Q: What does GGA-PBEsol give for triclinic La8O4Se3S5 (P1)?
A: The energy relative to the composition-weighted average of La2OSe2 and La2OS2 in their P21/c forms is 9.646 meV atom⁻¹.